Simulation summary

2H-MoTe2 (P63/mmc) with O on 6.25% of the Te sites (1.6×10²¹ cm⁻³), bulk layered crystal, periodic array of neutral dopants, at the undoped r2SCAN+rVV10 lattice, no spin-orbit coupling / TASK on r2SCAN+rVV10 geometries (remark: not checked against measurements) / energy of the conduction valley at K relative to the band edge (undoped host): 0.027 eV / change on doping in the energy of the conduction valley at K relative to the band edge: -0.245 eV / depth of the valence valley at K below the valence band edge (undoped host): 0.040 eV / change on doping in the depth of the valence valley at K below the valence band edge: 0.343 eV